1. InGaO3 in R-3, +1.12% shear strain between [1-100] and [11-20]: GGA-PBE total energy per atom referenced to zero strain 0.361 meV per atom, τ 0.849 GPa
2. VTiC2 in R-3m, (11-20) biaxial strain, ε = +1%: GGA-PBE electronic DOS in a window of about ±0.2 eV centered on the Fermi energy 0.436 states/eV per atom, avg. Fermi velocity vF 3.938 10⁵ m/s, total energy per atom referenced to zero strain 3.538 meV per atom, mean in-plane stress σ∥ (positive = tensile) 5.899 GPa
3. Cr2NaKSe4 in C2/m, AFM stacking of FM (001) layers: GGA-PBEsol calculated band-gap energy 0.87 eV
4. Al8CoNiIr2 in C222: GGA-PBEsol calculated band-gap energy 0.00 eV
5. ordered Ge0.5Si2.5N4 in I-4, (100) biaxial strain, ε = +3%: GGA-PBEsol mean atomic volume 10.1 Å³ per atom
6. InB6P2Sb5 in R3m: LDA ΔEf 0.24 eV per atom
7. InAl3P2As2 in Pmm2, -1.5% biaxial strain in the (010) plane: MACE-MPA-0 (machine-learned potential) total energy per atom referenced to zero strain 5.023 meV per atom, mean in-plane stress σ∥ (positive = tensile) -2.314 GPa
8. VNaO2 in R-3m, (001) biaxial strain, ε = +1.5%: GGA-PBEsol (remark: not the ground state) ε⊥ (normal to the (001) plane) -1.007 %